DFT results

HSE06 predicts that the (010) face of monoclinic Pb$_{2}$ZrTiO$_{6}$ (PZT 50/50) (Cm) (half a layer of O termination above Pb$_{2}$ZrTiO$_{2}$, from the bulk band edges) has an ionization energy of 6.8 eV.
HSE06 gives a tetragonal RuSrO$_{4}$(001) slab (I4$_{1}$/a) (2 O termination above SrRu, from the bulk band edges) an ionization energy of 6.5 eV.
r2SCAN+U gives a double perovskite MoMnBa$_{2}$O$_{6}$(100) slab (Fm$\bar{3}$m) (O termination above 2 Ba, from the bulk band edges) an ionization energy of 3.1 eV.
r²SCAN predicts that a rhombohedral KPO$_{2}$NH(11$\bar{2}$0) slab (R$\bar{3}$) (K termination above O, from the bulk band edges) has an ionization energy of 6.0 eV.
r2SCAN+rVV10 predicts that a tetragonal SnRb$_{2}$Te$_{5}$(110) slab (I4/mcm) (half a layer of Rb termination above Te, from the bulk band edges) has an ionization energy of 3.0 eV.
HSE06 gives the (01-14) surface of TlAl(SO4)2 (P-3m1) (ending in 2 O over O, from the bulk band edges) an ionization energy of 7.8 eV.
HSE06 gives a monoclinic ScAs$_{3}$S$_{6}$(001) slab (P2$_{1}$/m) (S (out of AsS$_{2}$) termination above AsS (out of AsS$_{2}$) and As, from the bulk band edges) an ionization energy of 5.9 eV.
r²SCAN gives a marcasite lithium superoxide(001) slab (LiO$_{2}$ termination above LiO$_{2}$, from the bulk band edges) an ionization energy of 4.7 eV.